Formula & Symmetry & Theory & Remark & Result \\
\hline
Sr$_4$Zr$_2$SnPbO$_{12}$ & #83 & DFT-PBE & doubtful & hole effective mass (harmonic mean over directions) 2.588 m_0 \\
CsK$_2$ScV$_2$O$_8$ & #164 & DFT-PBE & doubtful & hole effective mass (harmonic mean over directions) 3.073 m_0 \\
Sr$_6$N$_2$BiSb & #225 & PBE+D3(BJ) & - & hole effective mass (harmonic mean over directions) 0.172 m_0 \\
Au3SbS3 & R3c & DFT-PBEsol & - & hole effective mass (harmonic mean over directions) 0.426 m_0 \\
Rb$_2$SnBrCl$_5$ & #107 & PBE+D3 & doubtful & hole effective mass (harmonic mean over directions) 1.705 m_0 \\
Hf$_2$N$_2$ClBr & #160 & PBE+D3(BJ) & - & hole effective mass (harmonic mean over directions) 1.108 m_0; Hill shear modulus 25.60 GPa; Young's modulus E in the Hill approximation 66.63 GPa; C$_{11}$ 182.9 GPa; C$_{12}$ 85.97 GPa \\
Sn$_5$GeN$_8$ & #6 & DFT-r2SCAN & doubtful & hole effective mass (harmonic mean over directions) 2.666 m_0 \\
CsZnBr3 & P63/mmc & RPBE & - & hole effective mass (harmonic mean over directions) 1.786 m_0; Hill shear modulus 6.53 GPa; Young's modulus E in the Hill approximation 17.16 GPa; C$_{11}$ 25.15 GPa; C$_{12}$ 10.26 GPa; C$_{13}$ 6.84 GPa \\
CsRbPtCl$_6$ & #216 & DFT-PBE & - & hole effective mass (harmonic mean over directions) 3.388 m_0; highest phonon frequency at q = 0 for the cell used in the calculation 319.0 cm^-1; ΔH$_{mix}$ relative to Cs$_2$PtCl$_6$ (Fm$\bar{3}$m) and Rb$_2$PtCl$_6$ (Fm$\bar{3}$m) 2.431 meV atom⁻¹ \\
Tl$_3$AsSe$_2$S & #8 & DFT-PBEsol & - & hole effective mass (harmonic mean over directions) 0.286 m_0; ΔH$_{mix}$ relative to Tl$_3$AsSe$_3$ (R3m) and Tl$_3$AsS$_3$ (R3m) 1.942 meV atom⁻¹ \\
Zn8Se3STe4 & I-4m2 & PBE+D4 & - & hole effective mass (harmonic mean over directions) 0.202 m_0; ΔH$_{mix}$ relative to Zn$_2$SeTe (P$\bar{4}$m2) and Zn$_2$STe (P$\bar{4}$m2) 2.270 meV atom⁻¹ \\
Cd2ZnCl6 & C2/m & PBE+D3(BJ) & doubtful & hole effective mass (harmonic mean over directions) 1.924 m_0 \\